Within LDA, CuLa2O6Pd (space group R-3, rhombohedral) is found to have an electronic DOS in a window of about ±0.2 eV centered on the Fermi energy of 0.514 states/eV per atom.

Within r²SCAN, Au2InSc3 (space group P4/mmm, tetragonal) is found to have an electronic DOS in a window of about ±0.2 eV centered on the Fermi energy of 0.649 states/eV per atom, a G_H of 34.76 GPa, an E_Hill of 93.09 GPa, a single-crystal elastic constant C11 of 126.6 GPa, a single-crystal elastic constant C12 of 80.80 GPa and a single-crystal elastic constant C13 of 86.01 GPa.

Within r2SCAN+rVV10, HfPd5 (space group Cmmm) is found to have an electronic DOS in a window of about ±0.2 eV centered on the Fermi energy of 0.357 states/eV per atom.

N2NbTi (space group P4/mmm, tetragonal) (+1.6% isotropic strain within the (001) plane) was studied in HSE, where its electronic DOS in a window of about ±0.2 eV centered on the Fermi energy equals 0.344 states/eV per atom, its avg. Fermi velocity v_F equals 10.61 10⁵ m/s and its direction-averaged in-plane stress σ_ip (positive for tension) equals 11.00 GPa.

Within GGA-PBEsol, Sc3NiZn2 (space group P-3m1) (at 6 GPa) is found to have an electronic DOS in a window of about ±0.2 eV centered on the Fermi energy of 0.669 states/eV per atom.

Fe3Sn (space group Pm-3m, cubic) was studied in LDA, where its electronic DOS in a window of about ±0.2 eV centered on the Fermi energy equals 0.930 states/eV per atom, its avg. Fermi velocity v_F equals 2.156 10⁵ m/s, its spin polarization ratio near the Fermi energy equals -70.09 %, its G_H equals 67.75 GPa, its E_Hill equals 181.9 GPa and its single-crystal elastic constant C11 equals 237.9 GPa.

Within LDA, Ge2NiPdPt2 (space group P3m1, trigonal) (pressure: 4.5 GPa) is found to have an electronic DOS in a window of about ±0.2 eV centered on the Fermi energy of 0.387 states/eV per atom.

CoGa2Ti (space group Cmcm, orthorhombic) was studied in LDA, where its electronic DOS in a window of about ±0.2 eV centered on the Fermi energy equals 0.566 states/eV per atom.